First-principles data

Ca₂ZrPbO₆ (calcium zirconium lead oxide) (space group #123); MACE-MPA-0+D3(BJ) (machine-learned potential); G_VRH: 65.55 GPa; E_Hill: 171.0 GPa; elastic stiffness constant C11: 231.6 GPa; elastic stiffness constant C12: 132.5 GPa; elastic stiffness constant C13: 71.52 GPa; elastic stiffness constant C33: 295.7 GPa
Mg2CdZnSe4 (space group P4mm); r2SCAN; harmonic mean of the directional hole effective masses: 0.445 mₑ
ordered InGa₀.₅Al₀.₅O₃ (space group #146); HSE06@PBE; computed Eg: 3.76 eV
In₆Se (indium selenide) (space group #166); MACE-MPA-0 (machine-learned potential) (remark: without LO-TO splitting); highest optical phonon frequency at Γ: 177 cm⁻¹
HfSeTe, two-dimensional structure; PBE; E_vac − E_VBM: 4.94 eV
BiFeTe₃ (bismuth iron telluride) (space group #221); r²SCAN+rVV10 (remark: doubtful); net spin moment: 0.60 μB/atom
ordered Sn₀.₅Ge₀.₅ (space group #119), +0.8% biaxial strain in the (001) plane; GFN1-xTB (tight binding); mean atomic volume: 28.7 Å³/atom
SeSnTe₃V (space group #156); rev-vdW-DF2; ΔEf: -0.15 eV atom⁻¹
intermetallic Cu₂AlSn (space group #187), on the lattice of Au2AlSn; PBEsol (remark: doubtful); electronic density of states near the Fermi level (within about 0.2 eV): 0.344 states/eV per atom
monoclinic zirconium dioxide, +2% uniaxial strain along [001]; rigid-ion Morse (force field); elastic strain energy: 1.931 meV atom⁻¹; stress along the uniaxial loading direction (positive for tension): 2.295 GPa
O₈Si₃Ti (space group #25); PBE; ΔEf: -2.62 eV atom⁻¹
ordered SrHf₀.₅Ti₀.₅O₃ (space group #123); PBE; mean atomic volume: 13.3 Å³/atom